Simulation summary

a mean-field microkinetic model on optB88-vdW//rev-vdW-DF2 (worse than guessing on published processes) predicts that the Ni(dmap)2 → SiH<sub>2</sub>Cl<sub>2</sub> thermal ALD cycle for NiSi on (010) NiSi terminated by both Ni and Si (axes b < a < c) (doses: 10 Pa for 2 s then 100 Pa for 10 s, with 5 s purges, dmap: 1-dimethylamino-2-propoxide) (remark: this model missed its lab check; growth from the precursor alone may be false; the precursor already loosens a ligand as it lands; the model has no sink for the precursor's carbon, so any that stays limits growth; saturation is unsure, as dense layers rebuild the surface; unlimited, CVD-like growth from an endless supply of gas, off the film's composition, with solid C favoured; not yet steady) has a net Ni GPC at 400 °C of 460 atoms/nm² and a net Si GPC at 400 °C of 100 atoms/nm².

a mean-field microkinetic model on rev-vdW-DF2 (worse than guessing on published processes) gives thermal ALD of Ni2Si on Ni-terminated δ-Ni2Si(100) (axes b < a < c) from Ni(Me-amd)2, then SiHCl3, then H2 (doses: 10 Pa for 2 s then 100 Pa for 10 s then 100 Pa for 10 s, with 5 s purges, Me-amd: N,N'-dimethylacetamidinate) (remark: this model missed its lab check; growth from the precursor alone may be false; the precursor already loosens a ligand as it lands; the model has no sink for the precursor's carbon, so any that stays limits growth; by-products leave only because the model's crowding weakens their binding; unlimited, CVD-like growth from an endless supply of gas, off the film's composition, with solid Si3N4 favoured) a net Ni GPC at 100 °C of 1300 atoms/nm² and a net Si GPC at 100 °C of 0.10 atoms/nm².

a mean-field microkinetic model on r2SCAN+rVV10//rev-vdW-DF2 (worse than guessing on published processes) predicts that thermal Ni ALD on Ni(111) with Cp2Ni dosed first, O<sub>2</sub> second and H<sub>2</sub> third (doses: 10 Pa for 2 s then 100 Pa for 10 s then 100 Pa for 10 s, with 5 s purges) (remark: this model missed its lab check; the model has no sink for the precursor's carbon, so any that stays limits growth; self-limited growth, with solid C favoured) has a net Ni GPC at 200 °C of 0.81 atoms/nm².